| crystal | case | functional | shortest Se–Be bond length, q = +1 [Å] | Se displacement from the ideal lattice site, charge state +1 [Å] | shortest Se–Be bond length, q = 0 [Å] | Se displacement from the ideal lattice site, charge state 0 [Å] | shortest Se–Be bond length, q = -2 [Å] | Se displacement from the ideal lattice site, charge state -2 [Å] |
|---|---|---|---|---|---|---|---|---|
| wurtzite beryllium monoxide | Se substituting for O | DD-RSH-CAM | 2.03 | 0.02 | 1.99 | 0.03 | 2.02 | 0.21 |